DFT results

Q: What does HISS give for O-deficient site (V_O) with 2 F added, close to the monoclinic HfO2(001)/a-SiO2 interface (distance from interface 1 into the amorphous SiO2: 0.6 Å) (remark: one site in one model; shallow levels aren't counted)?
A: The stable charge with the Fermi level at the VBM of monoclinic HfO2 is 2 e and the stable charge with the Fermi level at the CBM of monoclinic HfO2 is -2 e.